DFT results

crystal & symmetry & system & functional & remark & ionization energy [eV] \\
\hline
monoclinic HgPH₃ & P2₁/m & sheet, 1 layer & LDA & - & 5.7 \\
orthorhombic Na₃Ca₂BiO₆(001) surface & Fddd & 10.0 Å film & PBEsol & - & 4.2 \\
delafossite CuGaO2 & R-3m & (10-10) surface, 5.1 Å film & HISS+SOC & - & 5.6 \\
rhombohedral BiAsSe₃ & R3m & sheet, 1 layer & vdW-DF-C09 & - & 5.7 \\
Li₂TlCl₃ & - & (010) film, about 8 Å thick (on the ordered crystal's own axes), with In for the outermost Tl & PBEsol & - & 6.2 \\
rhombohedral NaCrSe₂(112̄0) surface & R3m & 9.3 Å film & rMS-RPBEl & - & 4.2 \\
monoclinic Ba₂Zr₃O₈(110) surface & C2/m & 17.2 Å film & SG4 & - & 4.9 \\
tetragonal Na₂SrCoO₄(100) surface & I4̄ & 11.4 Å film & PBEsol & - & 4.8 \\
monoclinic ordered CaS₀.₈Se₀.₂(110) surface & C2/m & 7.6 Å film & LDA & - & 4.8 \\
hexagonal cesium magnesium iodide (CsMgI₃) & P6₃/mmc & (101̄0)-oriented surface, 14.1 Å film & r2SCAN+D4 & - & 5.6 \\
Mg3Hg2Se5 & I-4m2 & (100) surface, 4.3 Å film & HSE06 & - & 6.1 \\
AsP₅ & - & sheet & LDA & doubtful & 5.3 \\
monoclinic Pb₃SnSe₂Te₂(010) surface & Cm & 8.8 Å film & r2SCAN & - & 4.8 \\
KCuH2 & C2/m & (110) surface, 16.6 Å film & HISS & - & 4.0 \\
YHSe₂ & - & neutral Y vacancy in a sheet, 32-atom cell & PBEsol & doubtful & 4.9 \\
lithium ytterbium oxide (LiYbO₂) & - & (001) film, about 7 Å thick, with Fe for the outermost Yb & HSE06 & - & 5.8 \\
gadolinium vanadate (GdVO₄) & - & (100) film, about 7 Å thick & r2SCAN & - & 7.6 \\
SrMgGe & Pnma & (001) surface, 16.9 Å film & HISS & - & 2.4 \\
LuNbO4 & C2/m & (110) surface, 11.3 Å film & N12 & - & 6.5 \\
monoclinic CsH₂N(010) surface & P2₁/m & 10.4 Å film & HSE06 & - & 3.6 \\
trigonal CaPdSeO₆(112̄0) surface & P312 & 10.0 Å film & MS-PBEl & - & 6.2 \\
HfTiSi2O8 & Immm & (001) surface, 9.6 Å film & HISS & - & 8.7 \\
monoclinic ordered In₀.₅Al₀.₅S(100) surface & C2 & 20.0 Å film & HSE06 & - & 4.8 \\
tetragonal RbLiWO₄(100) surface & I4̄ & 14.4 Å film & SG4 & - & 6.6 \\